Task: estimate the r2SCAN on HSE06 geometries result for the N–vacancy complex (N(O)–V(Al)) in theta-Al2O3 (space group C2/m) (charge -2, spin 1, on the Al site with 4 O at a mean 1.77 Å and the O site with 3 Al at a mean 1.83 Å, about Cs symmetry, nucleus: Al with 6 O at 1.84 to 1.96 Å, part of the defect, 3.53 Å from the atom with the most spin).
Answer: ²⁷Al quadrupolar coupling constant 4.68 MHz and site spin magnetisation (Voronoi-cell integration) 0.000 electrons

Q: What does HSE06 give for the S–Zr complex (S(N)–Zr(Al)) in wurtzite AlN (charge +1, spin 1/2, about Cs symmetry, nucleus: Al with 4 N at 1.86 to 1.96 Å, 2.84 Å from the atom with the most spin)?
A: The ²⁷Al quadrupolar coupling constant is -5.51 MHz, the EFG asymmetry parameter η is 0.82, the site spin magnetisation (Voronoi-cell integration) is 0.018 electrons, the l = 0 projected spin population in the atom's PAW sphere is 0.002 electrons, the p-orbital spin population in the atom's PAW sphere is -0.001 electrons and the atomic d spin population ρd (PAW sphere) is 0.006 electrons.